First-principles data

We ran DFT-r2SCAN on ordered ScTa0.5Nb0.5C2 (P2/m, no. 10) and found that its interband ε2 (0.5 eV) is 28, its interband ε2 (0.75 eV) is 32, its interband ε2 (1 eV) is 27, its interband ε2 (1.25 eV) is 22, its interband ε2 (1.5 eV) is 19 and its interband ε2 (2 eV) is 16. When Na3 Sc3 Te8 U1 (R-3m, no. 166) is calculated with r2SCAN+rVV10, the magnetic moment is 0.00 μB/atom.